formula; space group; system; method; result
BaSrF2I2; P21/m; (010) surface, 9.1 Å film; HSE06@PBE; IP 6.6 eV
Al6PN2As3; P31m; neutral N vacancy, 36-atom cell, from the pure elements; DFT (PBE); formation energy 3.2 eV
ordered Si0.75Ge0.25O2; C2, monoclinic; -; MACE-MPA-0 (machine-learned potential); energy relative to the composition-weighted average of SiO2 and GeO2 in their P41212 forms 3.987 meV atom⁻¹
(001) Ru2Al3 surface; I4/mmm, tetragonal; slab thickness = 21.4 Å; BLYP; calculated electronic band gap 0.0 eV